DFT results

dissociation of adsorbed CH3CH into adsorbed CH3C and H on Ir(100) / harmonic transition-state theory on rev-vdW-DF2 (remark: this method missed its lab check on barriers) / log10(kf/s⁻¹) at 200 °C: 12.3 / log10(kf/s⁻¹) at 300 °C: 12.5 / log10(kf/s⁻¹) at 400 °C: 12.6 / log10 of the reverse rate coefficient in s⁻¹ per surface site at 300 °C, for unit coverages of the reacting species: 3.8
the reaction Ru(C2H5)Cp(CO)2* → Ru(C2H5)(CO)2* + (Cp)* on Ru(0001) precovered with 10.1 H per nm², 1.59 nm² cell / harmonic transition-state theory on r2SCAN+rVV10//rev-vdW-DF2 (remark: the same calculation in rev-vdW-DF2 missed its lab check on clean surfaces' barriers; the barrier may be too high, as the path starts above the reactants' lowest state; the search may have missed a lower arrangement of the layer; DFT didn't follow the whole path; may be too fast, as any rise to the separated fragments isn't counted) / log10(kf/s⁻¹) at 200 °C: -2.2 / log10(kf/s⁻¹) at 300 °C: 0.4 / log10(kf/s⁻¹) at 400 °C: 2.2 / log10 of the reactive uptake coefficient at 300 °C, excluding site blocking by the layer: 0.0